{"compound": "one NH3 molecule on free-standing monolayer h-BN with a 13-atom hole (the three rings about one B) whose 9 rim atoms each carry one H", "method": "r²SCAN+rVV10", "zero-point energy correction at the permeation transition state relative to the free gas [eV]": 0.035}